First-principles data

According to MACE-MPA-0 (machine-learned potential), Ge3Si (C2/m) (+1% uniaxial strain along [001]) has a softest optical mode frequency at q = 0 (negative if unstable) of 74.46 cm^-1. According to MACE-MPA-0 (machine-learned potential), In2AlBi3 (P3m1) has a softest optical mode frequency at q = 0 (negative if unstable) of 24.70 cm^-1. According to MACE-MPA-0+D3(BJ) (machine-learned potential), ordered Cd0.5Zn0.5SnO3 (R3) has a softest optical mode frequency at q = 0 (negative if unstable) of 109.4 cm^-1. At the SevenNet-l3i5 (machine-learned potential) level, Na4ZnTe2Cl2 (I4/mmm) shows a softest optical mode frequency at q = 0 (negative if unstable) of -44.62 cm^-1.